First-principles data

Q: What does ωB97M-V/SMD//B3LYP-D4 give for the aqueous cleavage of the Si-H bond of Si(CH3)3-H (a cluster model of hydrogen-rich SiC or SiCO) by HF (with 3 extra water molecules treated explicitly, 1 mol L⁻¹ etchant, direct pathway involving no adduct) (remark: this method missed its lab check; the change with temperature is unreliable)?
A: The Gibbs energy barrier at 80 °C (largest rise from the reactants or any minimum reached first) is 137.5 kJ/mol and the log10 of the Eyring rate per bond in s⁻¹ (80 °C, 1 mol/L of etchant) is -7.5.

Task: estimate the rev-vdW-DF2 result for the band of the antisymmetric Ge-H stretch of GeH3 bonded to Si (2 modes per cell) at the reacting site after the step Ge2H6(g) → GeH3* + GeH3* (at two top atoms that face each other across a trough (bare Si and bare Si)) on (110)-oriented silicon with hydrogen surface termination outside the reaction site (slab model with a cell area of 1.3 nm²) (remark: the product may have lower forms).
Answer: mean length of the stretching bonds 1.539 Å

Q: What does HSE06 give for Ti at the Si position next to P at the Si position in 4H-SiC (4H polytype, charge 0, spin 1/2, on the quasi-cubic site of Si and the quasi-cubic site of Si, about C1 symmetry, nucleus: Si with 4 C at 1.84 to 1.91 Å, 3.02 Å from the atom with the most spin) (remark: the isotropic part lacks core polarization)?
A: The isotropic ²⁹Si hyperfine coupling a is -35.5 MHz and the axial ²⁹Si hyperfine coupling b (A∥ = a + 2b) is -0.94 MHz.

Q: What does r2SCAN give for PtAl$_2$ (#225) (fluorite lattice, stretched by the same strain in all directions in the (100) plane, thickness free to change) (remark: past the first instability in r2SCAN)?
A: The distance between the Al-Al neighbours that the load stretches most (at 12% biaxial strain) is 3.303 Å, the distance between the Al-Al neighbours that the load stretches most (at 14% biaxial strain) is 3.362 Å, the distance between the Al-Al neighbours that the load stretches most (at 16% biaxial strain) is 3.421 Å, the distance between the Al-Al neighbours that the load stretches most (at 18% biaxial strain) is 3.480 Å, the distance between the Al-Al neighbours that the load stretches most (at 20% biaxial strain) is 3.539 Å and the distance between the Al-Al neighbours that the load stretches most (at 22% biaxial strain) is 3.598 Å.

Q: What does HSE06 give for an O atom (bonded to 1 H at 0.97 Å, 3 Zn at 2.07 to 2.27 Å and 1 In at 2.39 Å; bonded to the added H; 7.0 Å into the amorphous InGaZn4O7 from the interface) at N on O's site with added H (charge +5; spin moment 1 μB; 6.7 Å into the amorphous InGaZn4O7 from the interface) in a stack of amorphous Al2O3 on amorphous InGaZn4O7 (remark: one small model of the interface; includes a wider rearrangement of the stack; an unsure alignment; atoms move off their sites)?
A: The intrinsic-atomic-orbital (IAO) charge of O (ground state) is -1.01 e.

Task: estimate the PBE0-D3(BJ) on r2SCAN+rVV10 geometries result for the reaction Zr-O + HBr → Zr-Br + H-O of one molecule with one Zr-O bond in vitreous Zr$_2$Al$_2$O$_7$ (for cleavage of one typical Zr–O bond of length 2.19 Å, Zr center bound to 7 O, departing O bound to 1 Al and 3 Zr, angles at O of 101°, 105° and 114° to the bond) (remark: barely checked against measurements; a learned potential made the glass; other bonds change too; probably about 0.2 eV too low, to judge by coupled cluster on molecules; the search is unsure in glasses with a metal; the highest of 2 saddles; the attacked bond doesn't fully break).
Answer: transition-state energy (relative to the free gas and the empty glass) 3.79 eV and activation barrier (from the molecule's lowest state beside the bond) 0.25 eV

Q: What does r2SCAN give for an H atom (neighbours Zn at 1.57 Å (which has 3 O), In at 2.16 Å (5 O); nearest O at 2.81 and 2.98 Å) at an O vacancy holding one H (charge 0; as H on metal; the missing O was bonded to 3 In and 1 Zn; nearest metals In at 1.9 Å, In at 2.4 Å, Zn at 2.5 Å, In at 2.6 Å and Zn at 3.6 Å) in amorphous In-Ga-Zn oxide (In:Ga:Zn = 4:2:3) (remark: a learned potential made the glass; it may ionize in a larger cell; this form is never the stable one in HSE06)?
A: The net s spin on the atom (in its PAW sphere) is 0.023 electrons.

Q: What does r2SCAN give for interstitial Ar (Ar$_{i}$) diffusion in IrSi (#62) (on the way Ar takes a site of Si and pushes that atom out, at the highest saddle for diffusion in three dimensions, Ar next to 5 Ir and 4 Si, host Si/Ir displaced off the lattice sites) (remark: rough, from a coarse k-mesh)?
A: The relaxation volume is 29.1 Å³.

Q: What does rev-vdW-DF2 give for the surface reaction cyclo[C(CH$_2$CH$_3$)(O)CHCHCHCH](ads) → EtCp(ads) + O(ads) on Ir(100) (remark: this method missed its lab check)?
A: The activation barrier from the adsorbed reactant is 0.59 eV.

Task: estimate the PBEsol result for the band of the Si-O stretch of OH bonded to Si (mixed with the bend of OH bonded to Si; motion of the slab's own bonds; the lower in wavenumber of 2 such; 2 modes per cell) at the reacting site before the step O-MoOCl3* + H2O → O-MoOCl2(OH)* + HCl (earlier: MoOCl4 binds at O-H and loses Cl as HCl) on low-cristobalite SiO$_2$(101) (single-silanol coverage: 4.9 nm⁻²) (slab model with a cell area of 1.6 nm²).
Answer: mean length of the stretching bonds 1.642 Å

Q: What does r2SCAN+rVV10 give for the reaction Br(g) → Br(surface) on Br adsorbed on clean Al(100), coverage 12.6 nm⁻² (in-plane supercell area: 1.27 nm2) (remark: this method missed its lab check; a rebuilt layer, which a real surface needn't reach)?
A: The mean reaction energy (from zero up to this coverage) is -3.12 eV.

Task: estimate the r2SCAN result for an O atom (bonded to 4 Zn; 3.55 Å from the defect) at interstitial H (charge +1; as a hydroxyl; nearest metals Zn at 2.3 Å, Zn at 2.4 Å, Zn at 2.5 Å, Zn at 2.6 Å and Zn at 3.1 Å) in amorphous indium-zinc oxide (1:5 In:Zn) (remark: such values missed their lab check; a learned potential made the glass).
Answer: quadrupole coupling C_Q of ¹⁷O -1.16 MHz and field-gradient asymmetry η 0.10